| Formula | Space group | System | Method | Remark | Result |
|---|---|---|---|---|---|
| Si | - | Va$_\text{Si}$–Va$_\text{Si}$, total magnetic moment 1 μB for q = +1 and 0 μB for q = 0 | DFT-HSE06 | may be a broken-symmetry spin state | generalized coordinate change ΔQ, charge states +1/0 1.69 amu^½ Å; largest shift in atomic position between the relaxed +1 and 0 charge states 0.24 Å |
| free-standing brookite TiO$_{2}$(100) slab with 6 cation layers | - | top and bottom surfaces each with 1 additional O bonded as peroxide per 28 Å² in-plane cell, indices in the 9.2 × 5.4 × 5.1 Å basis | HSE06 on r2SCAN+rVV10 geometries | not checked against measurements; the k-mesh can miss a band edge | electron affinity from the bulk CBM, averaged over both surfaces 5.04 eV |
| alpha-quartz SiO$_{2}$ | P3$_{2}$21, #154 | Cu$_\text{i}$ center, net spin moment: 1 μB for charge 0, 0 μB for charge -1, metastable defect configuration for charge -1 | DFT-HSE06 | one charge is never the lowest (negative U); such barriers missed their lab check, and real ones can be far lower | classical electron capture barrier at charge 0 from the configuration coordinate diagram 0.04 eV; non-radiative electron-capture barrier by Marcus theory, starting from charge state 0 0.04 eV |
| the reaction cyclo[CH(SiI2)CHCHCHCH]* → (Cp)* + SiI2* on Si-terminated CoSi2(111) | - | - | rev-vdW-DF2 | - | Si-C bond length in the transition state (breaking bond) 2.46 Å; ν$_{imag}$ of the transition state (magnitude, slab frozen) 206 cm⁻¹; net charge on the adsorbate at the saddle point (Bader partitioning) -0.64 e; change in forward activation energy on including zero-point energy -0.06 eV |
| Ru(0001), with a quarter layer of O in hcp hollows (2×2) | - | N atom (bonded to H and 2 C) of intact adsorbed imidazole, coverage 0.99 per nm² | r2SCAN ΔSCF on r2SCAN+rVV10 geometries | not checked against measurements | initial-state part of the N 1s shift (relative to N bonded to H and 2 C in gaseous imidazole, after adding the adsorbate-free surface's work function) 1.92 eV |
| amorphous 2:1:2 indium-gallium-zinc oxide | - | O atom (bonded to 1 Ga and 3 Zn; 3.83 Å from the defect) at interstitial H (charge +1; as a hydroxyl; nearest metals Ga at 2.3 Å, Ga at 2.3 Å, Zn at 2.7 Å, In at 2.8 Å and Zn at 3.0 Å) | DFT-r2SCAN | not checked against measurements; a learned potential made the glass; without the cell's charged background, about 0.2 eV higher per unit of positive charge; with the core hole its sign may differ | initial-state O 1s core-level binding energy shift relative to the O average in the defect-free film -0.06 eV; initial-state ΔBE(O 1s) vs. the same atom without the defect 0.10 eV |
| hydrogen adatom on oxygen-precovered rhodium (211) (7.5 × 10¹⁴ O atoms/cm²) | - | in-plane cell area 1.07 nm² | rev-vdW-DF2 | - | smallest bond length between H of the adsorbate and Rh of the surface 1.73 Å |
| amorphous 2:1:3 indium-gallium-zinc oxide | - | O atom (bonded to 1 In, 1 Ga and 1 Zn; 3.88 Å from the defect) at interstitial H (charge +1; as a hydroxyl; nearest metals Zn at 2.3 Å, Zn at 2.3 Å, Zn at 2.7 Å, Zn at 2.7 Å and Ga at 2.8 Å) | HSE06 on r2SCAN geometries | such values missed their lab check; a learned potential made the glass; the sign means little, as η is near 1 | C_Q(¹⁷O) 4.41 MHz |
| an isolated pair of neutral Sb and Au atoms | - | lowest electronic state found, classical scattering by the repulsive part of the potential, by centre-of-mass energy | scalar-relativistic PBE0 | not checked against measurements | momentum-transport cross section for collisions at 100 eV 5.77 Å²; momentum-transport cross section for collisions at 300 eV 3.85 Å²; momentum-transport cross section for collisions at 1000 eV 2.22 Å²; momentum-transport cross section for collisions at 3000 eV 1.25 Å² |
| Ir self-diffusion along the coincidence interface of Ir(111) with N-terminated wurtzite AlN(000-1) | - | periodic interface cell with 4:3 surface cells, 30° between the lattices, AlN strain 1% × 1% | RPBE | the same calculation in r2SCAN missed its lab check; an idealized interface | Q ∥ [$\bar{1}$01] (incl. any defect formation) 2.84 eV; Q ∥ [1$\bar{2}$1] (incl. any defect formation) 2.84 eV; activation energy in the easiest direction minus the bulk value -1.23 eV |
| amorphous InGaZnO$_{4}$ quenched at 3 K/ps | - | O atom (neighbours Ga at 1.89 Å (which has 3 O), In at 2.15 Å (6 O), Zn at 2.16 Å (5 O), In at 2.30 Å (6 O); 3.28 Å from the defect) at an O vacancy (charge +1; the missing O was bonded to 1 Ga and 2 Zn; nearest metals Ga at 1.8 Å, Zn at 2.1 Å, Zn at 2.1 Å, Zn at 3.2 Å and Zn at 3.5 Å) | DFT-r2SCAN | not checked against measurements; a learned potential made the glass; this form is never the stable one in HSE06 | ¹⁷O Fermi contact term -32.8 MHz; ¹⁷O hyperfine tensor eigenvalue closest to zero -23.3 MHz; principal ¹⁷O hyperfine coupling constant of intermediate magnitude -23.5 MHz; ¹⁷O HFC tensor principal value of greatest magnitude -51.6 MHz |
| substitutional nitrogen impurity (N_O) in amorphous In-Ga-Zn-O of composition In:Ga:Zn = 10:1:1 | - | Q = 0, N coordination: 3 × In at 2.12, 2.18, 2.22 Å | DFT-r2SCAN | a learned potential made the glass | atoms-in-molecules (AIM) charge on that nitrogen atom -1.10 e |
| homogeneous gas reaction AlCl₃ + H → AlCl₂ + HCl (abstraction by H) | - | - | CCSD(T)//ωB97X-D3(BJ) | the same calculation in ωB97M-V missed its lab check on activation energies | doublet TS enthalpy relative to isolated reactants (T = 298 K) 62.7 kJ/mol |
| pair of neutral Li and Mn atoms in vacuum | - | lowest unrestricted SCF solution located | scalar-relativistic MP2 | less sure, as one determinant describes the pair poorly; unlike r2SCAN's | N↑ − N↓ at 1.3 Å separation 2 |
| SiH(CH$_{3}$)$_{3}$ + SiHCl → CH$_{3}$Si(CH$_{3}$)$_{2}$SiH$_{2}$Cl (insertion, gas phase) | - | - | PW6B95-D3(BJ)//ωB97X-D3(BJ) | - | ΔH$_{rxn}$ at 298 K -187.6 kJ/mol |
| surface reaction CH(a) → C(a) + H(a) on the Ir(211) facet | - | - | harmonic transition-state theory on RPBE//rev-vdW-DF2 | - | log10(k$_{f}$/s⁻¹) at 200 °C 3.9; log10(k$_{f}$/s⁻¹) at 300 °C 5.5; log10(k$_{f}$/s⁻¹) at 400 °C 6.7; log10 k$_{b}$ (s⁻¹ per site, unit coverages) at 300 °C 5.7 |
| inward hopping of H atoms at the stepped (321) facet of Mo | - | without tunnelling corrections, from the most favourable surface site to the most favourable site in the first 2.15 Å below the surface, 1.8 H atoms/nm² | RPBE + harmonic transition-state theory on rescaled rev-vdW-DF2 geometries and vibrations | - | base-10 logarithm of the rate constant in s⁻¹ at 200 °C -2.9; base-10 logarithm of the rate constant in s⁻¹ at 300 °C -0.1; base-10 logarithm of the rate constant in s⁻¹ at 400 °C 1.8 |
| amorphous In-Zn oxide (In:Zn = 5:1) | - | O atom (neighbours In at 2.04 Å (which has 5 O), In at 2.05 Å (5 O), In at 2.09 Å (4 O); 2.63 Å from the defect) at interstitial H (charge -1; as H on metal; nearest metals In at 1.9 Å, In at 2.3 Å, Zn at 2.6 Å, Zn at 2.9 Å and In at 3.2 Å) | HSE06 ΔSCF on r2SCAN geometries | not checked against measurements; a learned potential made the glass; usually not the lowest form at this charge; without the cell's charged background, about 0.2 eV higher per unit of positive charge | ΔBE(O 1s) relative to the O mean in the defect-free film -0.34 eV |
| MgO | - | B$_\text{Mg}$–B$_\text{Mg}$, ground-state structure at each charge state q | DFT-HSE06 | the supercell may bias an open shell's anisotropy; not checked against measurements | algebraically smallest eigenvalue of P$_{ij}$, the elastic dipole tensor, in the -1 charge state with E$_{F}$ at the valence-band edge (positive if the crystal expands) -3.6 eV; middle eigenvalue of the elastic dipole tensor, charge state -1, E$_{F}$ at the valence band maximum (positive for lattice expansion) 13.6 eV; elastic dipole tensor, max. principal value (q = -1, E$_{F}$ at VBM, > 0 for expansion) 24.0 eV |
| amorphous 1:2:1 indium-gallium-zinc oxide | - | O atom (neighbours Ga at 1.87 Å (which has 4 O), In at 2.11 Å (5 O), In at 2.22 Å (6 O), In at 2.58 Å (4 O); 2.07 Å from the defect) at an O vacancy (charge 0; the missing O was bonded to 3 In and 1 Ga; nearest metals In at 1.3 Å, Ga at 2.0 Å, In at 2.4 Å, In at 2.5 Å and Zn at 3.1 Å), 1 eV broadening, energies calibrated against the measured ZnO peak | LAK with a full core hole on r2SCAN geometries | such values missed their lab check; a learned potential made the glass | X-ray absorption onset E$_{onset}$ at the O K edge (0.25 Mb criterion) 531.72 eV; O K-edge XAS intensity-weighted average energy (IWAE, 528–548 eV) 538.37 eV; energy of the 1st of 3 peaks in the oxygen K-edge X-ray absorption spectrum 533.3 eV; O K-edge XAS peak position (peak 2 of 3) 537.4 eV; E$_{peak}$ (O K-edge absorption, peak 3 of 3) 540.0 eV |
| Cu | - | H$_\text{i}$ center, in the lowest-energy configuration along its migration path | RPBE | the same calculation in PBEsol missed its lab check | relaxation volume ΔV$_{rel}$ 2.7 Å3 |
| clean TiN(100) surface | - | reaction [C5H7O2]* + Ru(dmbd)(CO)3 → [C5H7O2]Ru(dmbd)(CO)2* + CO (Ru(dmbd)(CO)3 = tricarbonyl(2,3-dimethylbutadiene)ruthenium) at a full inhibitor layer of acetylacetone (enol) (bound by Hacac → C5H7O2* + ½ H2; 3.4 per nm²), at a gas pressure of 10 Pa, in a 1.78 nm² simulation cell | transition-state theory on rev-vdW-DF2//r2SCAN+rVV10 | not checked against measurements; from a constrained structure, not a true saddle; its electronic state is in doubt; with estimated vibrations | log10 k$_{fwd}$ (k$_{fwd}$ in s⁻¹, adsorbed reactant) at 250 °C -42.2 |
| cubic In$_{2}$O$_{3}$ | - | Cu$_\text{In}$ center, 6-coordinate In site, mean In–O bond length 2.18 Å, spin-only moments 2 μB (charge 0) and 1 μB (charge -1), charge -1 in a higher-lying local minimum | DD-r2SCAN | such values missed their lab check | E$_{rel}$ (q = 0, from the q = -1 geometry) 0.97 eV; Huang–Rhys factor in charge state 0, starting from the geometry of charge state -1 22; effective phonon energy ħΩ in charge state 0, along the 0/-1 configuration coordinate 39 meV; E$_{rel}$ (q = -1, from the q = 0 geometry) 1.02 eV; Huang–Rhys factor in charge state -1, starting from the geometry of charge state 0 27; effective phonon energy ħΩ in charge state -1, along the 0/-1 configuration coordinate 34 meV |
| ordered Si$_{0.5}$Ge$_{0.5}$ | F$\bar{4}$3m, #216 | struck Si lattice atom, primary knock-on atom with 4 bonds to Ge, given 20.6 eV of kinetic energy along [-1 -0.72 0.65], 11° from head-on with a bonded neighbor, aimed 0.5 Å wide of the Ge atom 2.4 Å ahead, one 144-atom simulation at 0 K | r2SCAN molecular dynamics | - | number of surviving Ge vacancies 0.00; number of surviving Si vacancies 1; number of surviving interstitials, off-site atoms and antisites 2; number of replacement atoms (excluding antisites) 0.00; distance between the initial and final positions of the primary knock-on atom (PKA) 2.1 Å |
| TiSi$_{2}$ | Fddd, #70 | vacancy-mediated migration of Pt, replacing silicon, with a silicon-site vacancy as its partner, axes labelled in order of increasing length a, b, c | optB86b-vdW on r2SCAN geometries | not checked against measurements | solute–vacancy binding energy (positive = attractive) 0.91 eV |
| inward migration of carbon at the Al/Sc-terminated (111) surface of Al$_{3}$Sc | - | 1.1 C atoms/nm², from the lowest-energy site within 2.15 Å below the surface to the lowest-energy site at a depth of 2.15–4.3 Å | RPBE on rescaled rev-vdW-DF2 geometries | not checked against measurements | zero-point-exclusive overall barrier height 1.91 eV |
| a Si dangling bond (backed by three O) near the interface of SiO2 on the polar faces of 4H-SiC | - | 4.6 Å into the amorphous SiO2 from interface 1, the Si face, (0001), of 4H-SiC against SiO2, total charge 0, reaction: Si-H + HCl → Si-Cl + H2 | DFT-r2SCAN | one path at one site in one model; not checked against measurements | energy of the reaction's starting structure, taking the isolated uncharged passivated site plus HCl in vacuum as zero 0.23 eV; E$_{TS}$ − [E(neutral passivated site) + E(HCl, gas)] 1.76 eV; reaction energy at infinite separation of reactants and products -0.60 eV |
| [Zr(C$_{3}$H$_{4}$O$_{3}$)(OH)$_{2}$(H$_{2}$O)$_{3}$](aq) | - | distorted pentagonal bipyramidal, singlet, ligand bound by 1 alcohol O and 1 carboxyl O; ligand, in any protonation state: L-lactate | B3LYP-D4/C-PCM with no outer waters | - | r(O–H) for the most positive H 0.971 Å; zero-point vibrational energy 446.9 kJ/mol; Zr coordination number 7 |
| Ge(100)-(2×1), with one H on each dimer atom | - | band of the Hf-N stretch of N bonded to two C and Hf (mixed with the rock of CH3 bonded to N; the lower in wavenumber of 2 such; one mode per cell) at the reacting site after the step Ge-H* + Hf(NEtMe)4 → Ge-Hf(NEtMe)3* + HNEtMe, 1.3 nm² cell | rev-vdW-DF2 | not checked against measurements; the product may have lower forms | surface-normal component of the infrared intensity per cell 0.0 km/mol |
| gas-phase dissociative ionization e⁻ + Ir(MeCp)(cod) → Ir(cod)⁺ + MeCp + 2 e⁻ | - | cod: 1,5-cyclooctadiene | ωB97M-V//ωB97X-D3(BJ) | not checked against measurements | minimum energy thermochemically required for the reaction at 0 K 10.90 eV |
| m-ZrO$_{2}$ | - | Va$_\text{Zr}$ center, net spin moment: 0 μB for charge -2, 1 μB for charge -3, metastable defect configuration for charge -3 | DD-r2SCAN | one charge is never the lowest (negative U); one vibration describes it poorly; the host also self-traps holes; from an extrapolated curve; such barriers missed their lab check, and real ones can be far lower | Marcus barrier for hole capture in charge state -3 0.10 eV |
| gas-phase reaction Mo(OEt)5 → Mo(OH)(OEt)4 + C2H4 | - | - | PBE0-D3(BJ) | not checked against measurements | enthalpy of reaction at 298 K 73.3 kJ/mol; reaction entropy change at 298 K, 1 bar 160 J/(mol K) |